Within r²SCAN, Ga3ZrO6 (gallium zirconium oxide) [#166] is found to have a mass per unit volume of 5.20 g/cm^3, an energy relative to competing phases of 260 meV/atom, an atomisation energy per atom of 5.39 eV/atom and an electronic DOS g(E_F) of 0.21 per eV per atom.
ScGe3As5 [P4/nmm] was studied in r²SCAN+rVV10, where its mass per unit volume equals 5.84 g/cm^3, its energy relative to competing phases equals 148 meV/atom, its atomisation energy per atom equals 3.78 eV/atom and its electronic DOS g(E_F) equals 0.28 per eV per atom.
beta-C3N4 was studied in r²SCAN+rVV10, where its mass per unit volume equals 3.57 g/cm^3 and its atomisation energy per atom equals 5.61 eV/atom. Experimentally, C3N4 (cubic (c-C3N4), primitive) has a density of 2.62 g/cm³ (X-ray density, recovered to ambient, X-ray diffraction).
Within r²SCAN+rVV10, CoAl2Se4 (cobalt aluminum selenide) [#164] is found to have a mass per unit volume of 4.47 g/cm^3 and an atomisation energy per atom of 4.03 eV/atom.
GaReI6 [P21/m] was studied in r²SCAN+rVV10, where its mass per unit volume equals 4.95 g/cm^3, its energy relative to competing phases equals 36 meV/atom and its atomisation energy per atom equals 2.74 eV/atom.
Within r²SCAN, Rb4Ba6Ni5Ir5O30 [#166] is found to have a mass per unit volume of 6.98 g/cm^3 and an energy relative to competing phases of 21 meV/atom.
Within r²SCAN, NbGa3C6 [Pm-3m] is found to have a mass per unit volume of 3.49 g/cm^3, an energy relative to competing phases of 1084 meV/atom, an atomisation energy per atom of 5.12 eV/atom and an electronic DOS g(E_F) of 0.26 per eV per atom.
Within r²SCAN, ZnRh2O5 [Pmn21] is found to have a mass per unit volume of 6.82 g/cm^3, an energy relative to competing phases of 15 meV/atom, an atomisation energy per atom of 4.43 eV/atom and an electronic DOS g(E_F) of 0.28 per eV per atom.
Within r²SCAN, MnGaSi (manganese gallium silicide) [#123] is found to have a mass per unit volume of 6.21 g/cm^3, an energy relative to competing phases of 80 meV/atom, an atomisation energy per atom of 3.73 eV/atom and an electronic DOS g(E_F) of 0.23 per eV per atom.
InAl2As3 (indium aluminum arsenide) [#9] was studied in r²SCAN+rVV10, where its mass per unit volume equals 4.48 g/cm^3 and its atomisation energy per atom equals 3.74 eV/atom.
Within r²SCAN+rVV10, TaSbS4 [#12] is found to have a mass per unit volume of 5.24 g/cm^3 and an atomisation energy per atom of 4.66 eV/atom.
Within r²SCAN+rVV10, α-RhBi4 is found to have a mass per unit volume of 11.05 g/cm^3, an energy relative to competing phases of 5 meV/atom, an atomisation energy per atom of 3.34 eV/atom and an electronic DOS g(E_F) of 0.27 per eV per atom. As measured, it has a density of 11.24 g/cm³ (α, pycnometric).
Within r²SCAN, Ag2RuCO2F6 [#2] is found to have a mass per unit volume of 4.01 g/cm^3, an energy relative to competing phases of 28 meV/atom and an atomisation energy per atom of 4.09 eV/atom.
Within r²SCAN, Mn3Al2 [R3] is found to have a mass per unit volume of 4.99 g/cm^3, an energy relative to competing phases of 117 meV/atom, an atomisation energy per atom of 3.52 eV/atom and an electronic DOS g(E_F) of 0.53 per eV per atom.
WO2 [Pnma] was studied in r²SCAN+U, where its mass per unit volume equals 9.07 g/cm^3. When WO2 (monoclinic, P21/c) is measured, the density is 10.8 g/cm³ (298 K).
Within r²SCAN+rVV10, Fe2AlSb (iron aluminum antimonide) [#156] is found to have a mass per unit volume of 6.22 g/cm^3, an energy relative to competing phases of 164 meV/atom, an atomisation energy per atom of 4.10 eV/atom and an electronic DOS g(E_F) of 0.49 per eV per atom.
Within r²SCAN, Sc4PdPt intermetallic [#26] is found to have a mass per unit volume of 6.53 g/cm^3, an energy relative to competing phases of 7 meV/atom, an atomisation energy per atom of 5.16 eV/atom and an electronic DOS g(E_F) of 1.00 per eV per atom.
ZrV2O6 (zirconium vanadium oxide) [#12] was studied in r²SCAN+U, where its mass per unit volume equals 4.94 g/cm^3 and its energy relative to competing phases equals 46 meV/atom.
Within r²SCAN, Zn2N (zinc nitride) [#166] is found to have a mass per unit volume of 6.31 g/cm^3, an energy relative to competing phases of 29 meV/atom, an atomisation energy per atom of 2.57 eV/atom and an electronic DOS g(E_F) of 0.06 per eV per atom.
Within r²SCAN, inverse perovskite Rb3AuO is found to have a mass per unit volume of 4.66 g/cm^3 and an atomisation energy per atom of 2.45 eV/atom.
Within r²SCAN+rVV10, LiAt [#186] is found to have a mass per unit volume of 5.09 g/cm^3 and an energy relative to competing phases of 10 meV/atom.
C15 LaRu2 [Fd-3m] was studied in r²SCAN, where its mass per unit volume equals 10.01 g/cm^3, its atomisation energy per atom equals 5.61 eV/atom and its electronic DOS g(E_F) equals 0.963 per eV per atom.
spinel Cu2GeO4 was studied in r²SCAN+U+rVV10, where its mass per unit volume equals 5.98 g/cm^3 and its energy relative to competing phases equals 23 meV/atom.
Within r²SCAN, PtSiO4 [#14] is found to have a mass per unit volume of 8.60 g/cm^3, an energy relative to competing phases of 102 meV/atom and an atomisation energy per atom of 5.34 eV/atom.